Computed values

compound  space group  case  method  remark  result
hexagonal Zr5Ga3C  P63/mcm, #193  (11-22) surface  DFT (r2SCAN)  -  work function Φ 3.57 eV
monoclinic Na3Ti2Si2O8(PO4)  Cc, #9  -  hybrid DFT (HSE06)  -  computed VBM–CBM gap 4.71 eV
Ti4AlN2  Cmcm  (001) surface  DFT (r2SCAN)  -  surface energy per unit area 2.08 J/m^2
orthorhombic Sc5VRu6  Cmmm, #65  (132) surface  DFT (r2SCAN)  -  surface energy per unit area 2.14 J/m^2
orthorhombic Na2CuP  Cmcm, #63  -  hybrid DFT (HSE06)  -  computed VBM–CBM gap 1.31 eV
orthorhombic Tb3Pt4Si4  Immm, #71  -  DFT (r2SCAN)  4f moments left out  net magnetization 0.00 μB/atom
LiZr3In4  P4/mmm  -  r²SCAN+rVV10  -  bulk modulus K 85 GPa
orthorhombic GdInO3  Pnma, #62  -  hybrid DFT (HSE06)  -  computed E_g (direct) 4.23 eV